Simulation summary

crystal & symmetry & system & theory & result \\
\hline
monoclinic TaFeTe₃ & P2₁/m, No. 11 & (100) slab, outermost layer Te, subsurface Te and Te & r2SCAN+rVV10 & moment within spheres of topmost atoms (Ta) 0.34 μB; moment within spheres of topmost atoms (Fe) 2.78 μB \\
tavorite-type VPO₄F & - & (111̄) slab, outermost layer a half-occupied layer of O, subsurface P, a half-occupied layer of O and 2 O & r2SCAN+U & moment within spheres of topmost atoms (V) 0.80 μB \\
InWO4 & Cmmm & (111) surface, ending in O over O and InW & r2SCAN+U & moment within spheres of topmost atoms (W) 0.35 μB \\
orthorhombic RuAs & Pnma, No. 62 & (101) slab, outermost layer As, subsurface As and 2 Ru & DFT (r2SCAN) & moment within spheres of topmost atoms (Ru) 0.19 μB \\
monoclinic Nb₂MnSe₄ & C2/m, No. 12 & (201̄) slab, outermost layer Se, subsurface Se and Nb & DFT (r2SCAN) & moment within spheres of topmost atoms (Mn) 4.29 μB \\
triclinic MoHf₂O₆ & P1̄, No. 2 & (011̄) slab, outermost layer O, subsurface O and Hf₂MoO₂ & r2SCAN+U & moment within spheres of topmost atoms (Mo) 1.10 μB \\
monoclinic CrPS₄ & C2/m, No. 12 & (111) slab, outermost layer S, subsurface S and Cr & r2SCAN+rVV10 & moment within spheres of topmost atoms (Cr) 2.73 μB \\
monoclinic V₄Mg₂O₉ & C2/c, No. 15 & (101̄) slab, outermost layer a half-occupied layer of O, subsurface a half-occupied layer of O and O & DFT (r2SCAN) & moment within spheres of topmost atoms (V) 0.86 μB \\
rhombohedral CoSnB₂O₆ & R3̄, No. 148 & (011̄2) slab, outermost layer a half-occupied layer of O, subsurface a half-occupied layer of B₂O₂, a half-occupied layer of O and CoSn & r2SCAN+U & moment within spheres of topmost atoms (Co) 2.61 μB \\
orthorhombic RhZnMgO₄ & Imma, No. 74 & (011) slab, outermost layer a half-occupied layer of Rh, subsurface Zn & DFT (r2SCAN) & moment within spheres of topmost atoms (Rh) 0.16 μB \\
monoclinic MnBa₂O₃ & C2/c, No. 15 & (010) slab, outermost layer 2 Ba, subsurface 2 O & r2SCAN+U & moment within spheres of topmost atoms (Mn) 3.83 μB \\
monoclinic FeMn₂ & C2/c, No. 15 & (110) slab, outermost layer Mn, subsurface Mn and Fe & DFT (r2SCAN) & moment within spheres of topmost atoms (Mn) 3.98 μB; moment within spheres of topmost atoms (Fe) 2.50 μB \\
monoclinic NiFe & C2/m, No. 12 & (001) slab, outermost layer Ni, subsurface Fe & DFT (r2SCAN) & moment within spheres of topmost atoms (Ni) 0.93 μB; moment within spheres of topmost atoms (Fe) 3.00 μB \\
dolomite-type MnSnB₂O₆ & - & (0001) slab, outermost layer a half-occupied layer of Mn, subsurface BO₃ & r2SCAN+U & moment within spheres of topmost atoms (Mn) 3.95 μB \\
tetragonal Co₉Si₄B₂ & I4̄2m, No. 121 & (100) slab, outermost layer 2 Co, subsurface 2 Si & DFT (r2SCAN) & moment within spheres of topmost atoms (Co) 1.48 μB \\
monoclinic Na₂CuV₂O₄F₆·2H₂O & P2₁/c, No. 14 & (001) slab, outermost layer H, subsurface H and O & DFT (r2SCAN) & moment within spheres of topmost atoms (Cu) 0.70 μB \\
monoclinic V₃Sr₂O₈ & C2/m, No. 12 & (110) slab, outermost layer O, subsurface O and SrV & r2SCAN+U & moment within spheres of topmost atoms (V) 0.65 μB \\
NiSc7Cl12 & R-3 & (31-42) surface, ending in Sc over NiSc5Cl12 & DFT (r2SCAN) & moment within spheres of topmost atoms (Sc) 0.26 μB \\
monoclinic IrBiO₄ & P2₁/c, No. 14 & (101̄) slab, outermost layer 2 O, subsurface O & DFT (r2SCAN) & moment within spheres of topmost atoms (Ir) 0.01 μB \\
orthorhombic RhVAs & Pnma, No. 62 & (001) slab, outermost layer V, subsurface As & DFT (r2SCAN) & moment within spheres of topmost atoms (V) 2.16 μB \\
monoclinic NbMn₂Se₆ & C2/m, No. 12 & (201̄) slab, outermost layer 2 Se, subsurface Se & r2SCAN+rVV10 & moment within spheres of topmost atoms (Mn) 3.40 μB; moment within spheres of topmost atoms (Nb) 0.34 μB \\
TaCrP & Pnma & (100) surface, ending in P over Cr & DFT (r2SCAN) & moment within spheres of topmost atoms (Cr) 3.04 μB \\
monoclinic AlGd₂Ge₂ & C2/c, No. 15 & (001) slab, outermost layer a half-occupied layer of Al, subsurface Gd & DFT (r2SCAN) & moment within spheres of topmost atoms (Gd) 7.19 μB \\
tetragonal NbTiO₄ & I4₁md, No. 109 & (100) slab, outermost layer O, subsurface TiNbO₂ & r2SCAN+U & moment within spheres of topmost atoms (Ti) 0.57 μB \\